First-principles data

r²SCAN+rVV10 gives Cs4CuGaTe4 (cesium copper gallium telluride) [Pban] a density of 4.70 g/cm³, an energy above competing phases of 22 meV/atom and a cohesive energy of 3.00 eV/atom.